{"formula": "a free-standing (110) film of 6 cation layers cut from tetragonal (P42/nmc) Hf0.5Zr0.5O2", "case": "indexed on a 3.6 × 3.6 × 5.2 Å cell, Hf and Zr in alternate planes, with 2 HF taken up on each face per 26 Å² cell", "xc": "r2SCAN+rVV10", "remark": "not checked against measurements; it may have no barrier to the lower form; only metastable", "surface energy (mean of both faces, relative to the crystal and free HF at 0 K) [J/m^2]": -1.0, "ΔE vs. bulk m-phase (P21/c) and free HF at 0 K [meV per cation]": -184.5, "mean HF uptake energy per molecule, relative to the adsorbate-free film (negative if downhill) [eV]": -2.633, "E − E_min (E_min: lowest energy found for this film) [meV per cation]": 11}
{"formula": "free-standing ZrO2 slab (parent phase: cubic Fm-3m, orientation: (111), cation layers: 5)", "case": "in-plane lattice relaxed, with areas as cut, bare, held to its symmetry", "xc": "PBEsol on r2SCAN+rVV10 geometries", "remark": "not checked against measurements; keeps its phase only while its symmetry is held", "surface energy (mean of both faces) [J/m^2]": 0.9, "energy difference E − Em (m: bulk monoclinic P21/c phase) [meV per cation]": 386.1, "magnitude of the vacuum-level offset between the two faces [eV]": 0.00}
{"formula": "vacuum-separated HfO2 (101) slab containing 5 cation planes and constructed from the tetragonal structure (space group P42/nmc)", "case": "ε∥ = +1.5% (biaxial), both faces clean, (hkl) in the 3.6 × 3.6 × 5.2 Å setting", "xc": "r2SCAN+rVV10", "remark": "not checked against measurements; it may have no barrier to the lower form; only metastable", "surface energy (mean of both faces, relative to the equally strained crystal) [J/m^2]": 1.6, "total energy minus that of the strain-free bulk P21/c structure [meV per cation]": 604.8, "E − E_min (E_min: lowest energy found for this film) [meV per cation]": 31, "magnitude of the vacuum-level offset between the two faces [eV]": 0.02}